{"formula": "TiNa2Se3", "sg": "No. 12", "case": "(1 3 1) slab", "xc": "r²SCAN+rVV10", "surface energy [J m⁻²]": 0.3}
{"formula": "BaSr2Ca2Ge2N6", "sg": "C2/m", "case": "(11-2) surface", "xc": "r2SCAN", "surface energy [J m⁻²]": 0.8}
{"formula": "CsNaY3(O2)F9", "sg": "Ama2", "case": "(100) surface", "xc": "r²SCAN+rVV10", "remark": "may be polar", "surface energy [J m⁻²]": 0.8}
{"formula": "Lu2Ca2NaAsS4", "sg": "No. 12", "case": "(3 1 -2) slab", "xc": "r2SCAN", "surface energy [J m⁻²]": 0.5}
{"formula": "fluorite-type RaF2", "case": "(1 1 0) slab", "xc": "r2SCAN", "surface energy [J m⁻²]": 0.4}
{"formula": "ZrBe2GeN4", "sg": "No. 121", "case": "(0 0 1) slab", "xc": "r2SCAN", "surface energy [J m⁻²]": 1.7}
{"formula": "Ag2NbSbO6", "sg": "R-3", "case": "(01-18) surface", "xc": "r2SCAN", "surface energy [J m⁻²]": 1.0}
{"formula": "W2TaSi5", "sg": "No. 123", "case": "(1 0 2) slab", "xc": "r2SCAN", "surface energy [J m⁻²]": 1.9}
{"formula": "Ir5Al3Mn2Be2Se16", "sg": "No. 10", "case": "(0 0 1) slab", "xc": "r2SCAN", "surface energy [J m⁻²]": 0.7}
{"formula": "HgGe2O5", "sg": "No. 15", "case": "(1 0 0) slab", "xc": "r2SCAN", "surface energy [J m⁻²]": 0.5}
{"formula": "MoNa2O4", "sg": "No. 227", "case": "(3 1 0) slab", "xc": "r2SCAN", "surface energy [J m⁻²]": 0.7}
{"formula": "BaLa2Mn3Sn3", "sg": "P4/nmm", "case": "(001) surface", "xc": "r2SCAN", "surface energy [J m⁻²]": 0.2}
{"formula": "InAlTe2", "sg": "I4/mcm", "case": "(310) surface", "xc": "r²SCAN+rVV10", "surface energy [J m⁻²]": 0.3}
{"formula": "λ-NdBO3", "case": "(2 1 1) slab", "xc": "r2SCAN", "surface energy [J m⁻²]": 1.0}
{"formula": "InY3CN", "sg": "No. 186", "case": "(0001) slab", "xc": "r2SCAN", "surface energy [J m⁻²]": 1.1}
{"formula": "CuSr2Si", "sg": "No. 160", "case": "(0001) slab", "xc": "r²SCAN+rVV10", "surface energy [J m⁻²]": 0.4}